Computed values

| compound | symmetry | method | result |
|---|---|---|---|
| WTi4C5 | R-3m | DFT (r2SCAN) | average QTAIM atomic volume of Ti 7.8 Å³; average QTAIM atomic volume of W 11.1 Å³; average QTAIM atomic volume of C 11.9 Å³ |
| TaBiBaO6 | P-31c | DFT (r2SCAN) | average QTAIM atomic volume of Ba 26.4 Å³; average QTAIM atomic volume of Bi 12.9 Å³; average QTAIM atomic volume of Ta 9.2 Å³; average QTAIM atomic volume of O 16.8 Å³ |